{"formula": "tetragonal Pd3Au12In", "sg": "P4/mmm", "case": "neutral missing palladium atom (site 1 of 2), 32-site supercell", "xc": "r²SCAN", "average outward displacement of the defect's nearest neighbors [Å]": -0.031, "largest displacement of a host atom [Å]": 0.049}
{"formula": "monoclinic Y4BiAsTe2", "sg": "P2/m", "case": "neutral missing bismuth atom, 32-site supercell", "xc": "r²SCAN", "average outward displacement of the defect's nearest neighbors [Å]": -0.103, "largest displacement of a host atom [Å]": 0.121}
{"formula": "trigonal Mg3Cd3STe5", "sg": "P3m1", "case": "neutral missing tellurium atom (site 3 of 5), 48-site supercell", "xc": "r²SCAN", "average outward displacement of the defect's nearest neighbors [Å]": -0.310, "largest displacement of a host atom [Å]": 1.019}
{"formula": "orthorhombic Mg3RhAg", "sg": "Cmcm", "case": "neutral missing magnesium atom (next to 2 Ag, 9 Mg and 3 Rh), 30-site supercell", "xc": "r²SCAN", "average outward displacement of the defect's nearest neighbors [Å]": -0.045, "largest displacement of a host atom [Å]": 0.223}
{"formula": "tetragonal Na2HgSe2", "sg": "I4/mmm", "case": "neutral missing mercury atom, 25-site supercell", "xc": "PBEsol", "average outward displacement of the defect's nearest neighbors [Å]": -0.052, "largest displacement of a host atom [Å]": 0.187}
{"formula": "trigonal Sn2WMoS8", "sg": "P3m1", "case": "neutral sulfur antisite on the tin site (site 1 of 2), 36-site supercell", "xc": "r2SCAN+D3(BJ)", "average outward displacement of the defect's nearest neighbors [Å]": -0.009, "largest displacement of a host atom [Å]": 0.410}
{"formula": "V3W5", "sg": "P4/mmm", "case": "neutral V vacancy (site 1 of 2), 32-atom cell", "xc": "r²SCAN", "average outward displacement of the defect's nearest neighbors [Å]": -0.035, "largest displacement of a host atom [Å]": 0.037}
{"formula": "Ti5WRu4", "sg": "P4/mmm", "case": "neutral W vacancy, 40-atom cell", "xc": "r²SCAN", "average outward displacement of the defect's nearest neighbors [Å]": -0.021, "largest displacement of a host atom [Å]": 0.043}